Calculated properties

r2SCAN+SOC gives Pd2V3 (I4/mmm) a magnetocrystalline anisotropy K of 0.19 MJ/m³ and an E_MCA of 0.041 meV per magnetic atom.